Zr2NbSi2 (P4/mbm) | r²SCAN+SOC | mean density of states in a window of roughly ±0.2 eV centred on EF 0.391 states/eV per atom
MgAuPd2 (P4/mmm) | DFT-PBEsol | mean density of states in a window of roughly ±0.2 eV centred on EF 0.591 states/eV per atom | average Fermi velocity 4.752 10⁵ m/s | Hill shear modulus 53.55 GPa | E_Hill 143.4 GPa | elastic tensor component C11 190.0 GPa | elastic tensor component C12 114.9 GPa
rhombohedral Al2B3P4N (R3m) | DFT-HSE06 | mean density of states in a window of roughly ±0.2 eV centred on EF 0.031 states/eV per atom
tetragonal ordered Zr2In0.5Ga0.5 (I422) | WC | mean density of states in a window of roughly ±0.2 eV centred on EF 1.035 states/eV per atom
tetragonal InAgCaSi2 (I-4m2) | SCAN (remark: doubtful) | mean density of states in a window of roughly ±0.2 eV centred on EF 0.327 states/eV per atom
tetragonal SnGaMg6 (P4/mmm) | DFT-PBEsol | mean density of states in a window of roughly ±0.2 eV centred on EF 0.435 states/eV per atom
Mg2Y3Sc (P4/mmm) | r²SCAN+rVV10 | mean density of states in a window of roughly ±0.2 eV centred on EF 1.356 states/eV per atom
LuZnSn2 (P4/nmm) | DFT-r2SCAN | mean density of states in a window of roughly ±0.2 eV centred on EF 0.376 states/eV per atom
orthorhombic Mo7Ta (Cmmm) | vdW-DF2 | mean density of states in a window of roughly ±0.2 eV centred on EF 0.591 states/eV per atom
trigonal NbHf2Se2Te4 (P3m1) | r²SCAN+rVV10 | mean density of states in a window of roughly ±0.2 eV centred on EF 0.373 states/eV per atom
cubic PdMnHf2 (Fm-3m) | mTASK | mean density of states in a window of roughly ±0.2 eV centred on EF 0.822 states/eV per atom | average Fermi velocity 3.589 10⁵ m/s
rhombohedral PdCoGe4 (R-3m), ε_biax = -3% in the (0001) plane, all other strains zero | DFT-r2SCAN | mean density of states in a window of roughly ±0.2 eV centred on EF 0.292 states/eV per atom | ΔE vs. the undeformed cell 25.17 meV/atom | mean in-plane stress (negative in compression) -8.662 GPa
La2YTi (Pmmm) | DFT-r2SCAN | mean density of states in a window of roughly ±0.2 eV centred on EF 1.322 states/eV per atom | average Fermi velocity 2.930 10⁵ m/s | direction-averaged Drude plasma frequency 3.749 eV | direction-averaged ρλ 13.34 10⁻¹⁶ Ω m²
TiV2Ir (F-43m) | rSCAN | mean density of states in a window of roughly ±0.2 eV centred on EF 0.748 states/eV per atom | average Fermi velocity 3.701 10⁵ m/s
tetragonal NiLa2P2 (I4/mmm) | MS2 | mean density of states in a window of roughly ±0.2 eV centred on EF 0.266 states/eV per atom
W5Ta4 (C2/m), on the lattice of W5Mo4 | DFT-r2SCAN | mean density of states in a window of roughly ±0.2 eV centred on EF 0.513 states/eV per atom